Computed values

Q: What does DFT-LDA give for rock-salt lanthanum monobismuthide?
A: The formation energy per atom is -1.07 eV per atom.
Experiment gives it a formation enthalpy of -53 kcal/mol, or -1.15 eV/atom (NaCl type).

Q: What does HSE06 hybrid DFT give for Ba2CaRuSe6 [I4/m, no. 87]?
A: The max. atomic spin moment ms is 0.001 Bohr magnetons.